According to ωB97M-V/SMD//B3LYP-D4, the cleavage of the Si–Ge bond by aqueous OH⁻ in the SiH2(GeH3)-GeH3 cluster model of SiGe (plus 3 explicit H2O, etchant conc. 1 M, proceeding associatively) (remark: this method missed its lab check; ωB97M-V's barriers for Ge and SiGe are far above those from measured etch rates) has an overall free-energy barrier ΔG‡ (25 °C, largest climb from the reactants or any earlier minimum) of 51.8 kJ/mol, a log10 of the Eyring rate constant per bond (s⁻¹) at 25 °C and 1 M etchant of 3.7 and a decimal logarithm of the second-order Eyring rate coefficient per bond in dm³ mol⁻¹ s⁻¹ at 25 °C and infinite dilution of 3.7. At the HSE06 level, orthorhombic OsLuB2 (space group Pnma, no. 62) (r²SCAN meta-GGA geometry, axes labelled c, a, b from longest to shortest) shows a ρ₀λ product along a (constant mean free path approximation) of 35.9 ×10⁻¹⁶ Ω m², a resistivity–mean free path product for transport along b, constant-λ approximation of 42.4 ×10⁻¹⁶ Ω m², a ρ₀λ product along c (constant mean free path approximation) of 43.7 ×10⁻¹⁶ Ω m² and a constant-mean-free-path ρλ (harmonic mean over the three principal axes) of 40.4 ×10⁻¹⁶ Ω m².